First-principles data

Calculations on C17H15NO5 (P-1) with r2SCAN+rVV10 yield a volume of 9 Å³/atom.

Calculations on Cu3 La2 Pd1 (Fmmm) with r2SCAN yield an electrons per atom (filled shells, La 5d) of 2.2, a band centre from the Fermi level (filled shells, La 5d) of -2.34 eV, an electrons per atom (filled shells, La 4f) of 0.2, a band centre from the Fermi level (filled shells, La 4f) of -2.11 eV, an electrons per atom (filled shells, Pd 4d) of 9.3 and a band centre from the Fermi level (filled shells, Pd 4d) of -3.27 eV.

Calculations on Au1 Ba2 Rh1 (P2_1/m) with r2SCAN yield an interband ε2 (0.5 eV) of 29, an interband ε2 (0.75 eV) of 23, an interband ε2 (1 eV) of 24, an interband ε2 (1.25 eV) of 23, an interband ε2 (1.5 eV) of 22 and an interband ε2 (2 eV) of 17.

With r2SCAN + SOC, we obtain for As1 Br2 Ir1 (P3m1) a valence spin splitting of 260 meV and a conduction spin splitting of 38 meV.

Calculations on Au3 Ca2 In6 (P-62m) with r2SCAN yield a calculated band gap of 0.0 eV.

With r2SCAN, we obtain for Y2Zn3Ga (Pmm2) an interband ε2 (0.5 eV) of 41, an interband ε2 (0.75 eV) of 22, an interband ε2 (1 eV) of 15, an interband ε2 (1.25 eV) of 20, an interband ε2 (1.5 eV) of 22 and an interband ε2 (2 eV) of 9.5.

Calculations on Mg11 Rh1 Sr1 (C2/m) with r2SCAN yield a field gradient Vzz (Sr) of -1.85 ×10²¹ V/m², a field gradient's asymmetry (Sr) of 0.96, a quadrupole coupling size (Sr) of 13.6 MHz, a highest NQR line (Sr) of 2.09 MHz, a field gradient Vzz (Rh) of -1.46 ×10²¹ V/m² and a field gradient's asymmetry (Rh) of 0.19.

Calculations on Ag2 As1 Mn1 Se4 (I-4) with HSE06 yield a calculated band gap of 0.0 eV.

With r2SCAN, we obtain for Ag2 Ba2 Ca1 Cu1 F14 (C2/c) a volume of 14 Å³/atom.

With r2SCAN+rVV10, we obtain for CdPoI6 (C2/m) a mean Bader charge (Cd) of 0.88 e, a mean Bader charge (Po) of 1.17 e and a mean Bader charge (I) of -0.34 e.

With r2SCAN+U, we obtain for F6 K1 Mo1 Tl2 (Fm-3m) an electrons per atom (filled shells, Mo 4d) of 3.9, a band centre from the valence band top (filled shells, Mo 4d) of -2.42 eV, an electrons per atom (filled shells, F 2p) of 5.7 and a band centre from the valence band top (filled shells, F 2p) of -4.22 eV.

With r2SCAN, we obtain for Ga1 Ge3 Mg4 (Pmm2) a bulk modulus of 60 GPa.

Calculations on Ba2Au3In2 (C2/m) with r2SCAN yield a calculated band gap with spin-orbit coupling of 0.00 eV.

With r2SCAN, we obtain for ThCr2Si2-type SrPd2Sb2 (I4/mmm) a mean Bader charge (Sr) of 1.44 e, a mean Bader charge (Pd) of -0.56 e and a mean Bader charge (Sb) of -0.16 e.

With r2SCAN+U, we obtain for Ba1 Cr2 O12 Se4 (P-1) a field gradient Vzz (Ba) of 10.9 ×10²¹ V/m², a field gradient's asymmetry (Ba) of 0.71, a quadrupole coupling size (Ba) of 62.2 MHz and a highest NQR line (Ba) of 33.6 MHz.

Calculations on C4 Sc5 Zr1 (C2/m) with r2SCAN yield a bulk modulus of 118 GPa.